DFT results

Task: estimate the r2SCAN ΔSCF on r2SCAN+rVV10 geometries result for an I atom (bonded to Si, and to Ni of the surface) of intact adsorbed SiI4 on bare NiSi(010), in the setting Pnma, whose b is the shortest axis (coverage 0.89 per nm²) (remark: its lab check passed, but had no case like this; the thin slab distorts; the surface is metastable, as it has a lower form; partly dissociated, with a bond stretched by over 18%; at best metastable, as a reacted form is lower).
Answer: I 3d5/2 core-level binding energy (CLBE, Fermi-level reference, aligned to one measured peak) 619.59 eV

Q: What does HSE06 ΔSCF on r2SCAN+rVV10 geometries give for an I atom (bonded to Si, and to Hf of the surface; accepting an H bond from O) of intact adsorbed SiI4 on amorphous HfO2 with 6.7 OH groups/nm² (coverage 0.84 per nm²) (remark: its lab check passed, but had no case like this; one small patch, and a learned potential made the glass; at best metastable, as a reacted form is lower)?
A: The EB(I 3d5/2) (adsorbate-free surface E_vac = 0, calibrated to one experimental line) is 623.36 eV.

Task: estimate the PBEsol ΔSCF on r2SCAN+rVV10 geometries result for an I atom (bonded to Si) of intact adsorbed SiH2I2 on hydroxylated monoclinic ZrO2(-111), with 4.5 bridging OH per nm² (coverage 0.75 per nm²) (remark: its lab check passed, but had no case like this; at best metastable, as a reacted form is lower; a bond of the surface opens).
Answer: EB(I 3d5/2) (adsorbate-free surface E_vac = 0, calibrated to one experimental line) 623.37 eV

Task: estimate the RPBE ΔSCF on r2SCAN+rVV10 geometries result for an I atom (bonded to 3 Ir of the surface) of reacted TiI4 (split into I3Ti (on Ir and O) and I (on Ir)) on Ir(111), with a quarter layer of O in fcc hollows (2×2) (coverage 0.98 per nm²) (remark: its lab check passed, but had no case like this; other products may be lower).
Answer: I 3d5/2 core-level binding energy (CLBE, Fermi-level reference, aligned to one measured peak) 619.79 eV